DFT results

compound	space group	system	method	remark	result	measured
BaGaAl	P-6m2	-	DFT (PBEsol)	-	second-order elastic constant C13 17.39 GPa; second-order elastic constant C33 64.06 GPa; second-order elastic constant C44 25.03 GPa; Poisson's ratio ν_H in the Hill approximation 0.233; isotropic aggregate V_P 4.060 km/s; shear sound speed (polycrystalline) 2.394 km/s	-
TaVSe5	Pmn21	-	r2SCAN+D3(BJ)	-	E_form -0.46 eV atom⁻¹	-
Ga (010)	Cmcm	12.0 Å thick film	WC	doubtful: it includes the strain energy of another functional's geometry	specific surface energy 0.73 J/m²	Ga (Cmce): mean surface energy = 0.767 J/m² (283 to 293 K)
La8SiSb5	I-4	neutral La vacancy (9-fold site), 28-atom cell, from the pure elements	r2SCAN+SOC	doubtful: it includes the strain energy of another functional's geometry	energy of formation 1.64 eV	-
Ti8PdSi2Sb4	C2	neutral O in an interstitial position (O_{i}), simulation box of 30 atoms	HSE06 hybrid DFT	-	average DOS within approximately ±0.4 eV of the Fermi level 0.506 states/eV per atom	-
Na2Fe2OSe2 (100)	I4/mmm	8.0 Å thick film	HSE06 hybrid DFT	doubtful	calculated band gap 1.14 eV	-
Ba6Pd2Zn (11-20)	P-31m	15.7 Å thick film	HISS	-	calculated band gap 0.00 eV	-
Cu3SbTeS3	Cm	-	GAM	-	average DOS within approximately ±0.4 eV of the Fermi level 0.374 states/eV per atom	-
HfNb2Mo3	P4/mmm	Zr-for-Nb substitution (Zr_{Nb}), 1 out of 8	r2SCAN meta-GGA	-	ΔE_sub 0.57 eV	-
Zr3TiTe8	R-3m	ultrathin sheet, 3 ML	DFT-LDA	-	WF 5.21 eV	-
InGeO3 (10-10)	P-31m	13.9 Å thick film	DFT-LDA	-	IP 5.82 eV	-
BaMg5Ga2	Immm	-	r2SCAN meta-GGA	-	E_form -0.26 eV atom⁻¹	-